Simulation summary

r2SCAN meta-GGA run on Cu6SiGe (space group No. 11), 2 + 2 superlattice finished: mean distance from Ge to its 12 nearest neighbours = 2.583 Å, mean distance from Si to its 12 nearest neighbours = 2.555 Å